Within TM, a (100)-oriented surface of tetragonal lanthanum zirconium silicide (LaZrSi) (space group P4/nmm, tetragonal) (4.3 Å thick film) is found to have a γ_surf of 1.40 J m⁻².

Within PET-OMat-S (machine-learned potential), orthorhombic InAlRhIrFe2Hf2 (space group I212121, orthorhombic) is found to have a formation enthalpy of -0.56 eV per atom.

Within r2SCAN, the (110) surface of MgZrCo (space group Cmcm) (12.4 Å film) is found to have a ⟨dNN⟩ of 2.516 Å, a height difference between the highest and lowest nuclei in the film of 11.77 Å and a minimum atomic pair distance r_min of 2.290 Å.

Within r²SCAN+SOC, a (110)-oriented surface of cubic barium strontium silicide (BaSrSi) (space group F-43m, cubic) (8.2 Å thick film) (remark: doubtful: it includes the strain energy of another functional's geometry) is found to have a γ_surf of 0.57 J m⁻².

Within r2SCAN, a (101)-oriented surface of tetragonal VIr3In2 intermetallic (space group P4/mmm, tetragonal) (5.6 Å thick film) is found to have a work function Φ of 4.35 eV.

La5IrGa2 (space group Pbam) was studied in r²SCAN+SOC (remark: doubtful: it includes the strain energy of another functional's geometry), where its formation enthalpy equals -0.62 eV per atom.

Within PBEsol, a neutral Al-on-Sb antisite defect (next to 1 Al and 3 Ga) in rhombohedral gallium aluminum antimonide (Ga4Al3Sb7) (space group R3, rhombohedral) (28-atom supercell, elemental reference states) is found to have a defect formation enthalpy ΔHf of 1.87 eV.

HfZr3Co4Ni4Zn4 (space group P-43m) was studied in PBEsol, where its density of electronic states g(E) within roughly 0.4 eV on either side of the Fermi level equals 0.727 states/eV per atom, its highest Γ-point phonon frequency of the simulation cell equals 238.7 1/cm and its alloy formation enthalpy from the F-43m parent compounds ZrCoNiZn and HfCoNiZn equals 0.180 meV per atom.

Nb replacing Zr in tetragonal barium zirconium titanium oxide (Ba2ZrTiO6) (space group P4mm, tetragonal) (on 1 of 4 sublattice sites) was studied in PET-OMat-S+D3(BJ) (machine-learned potential), where its ΔE_sub equals 2.38 eV.

The (110) surface of V3PdCu (space group I4mm) (4.2 Å film) was studied in r2SCAN, where its γ_surf equals 2.20 J m⁻².

Within HISS, B substituting for C in rock-salt ThC (space group Fm-3m) (1 in 16) is found to have a density of electronic states g(E) within roughly 0.4 eV on either side of the Fermi level of 0.306 states/eV per atom.

A (101)-oriented surface of alpha-AlCuBr4 (5.0 Å thick film) was studied in PBEsol+D3(BJ), where its E_vac − E_VBM equals 6.09 eV.